Calculated properties

* monoclinic Ca2Sr5 in C2/m, (0 1 0) face, t_film = 8.7 Å: HSE06 computed VBM–CBM gap 0.00 eV
* orthorhombic CrB4 in Pnnm, (0 0 1) face, t_film = 8.5 Å: r2SCAN computed VBM–CBM gap 0.00 eV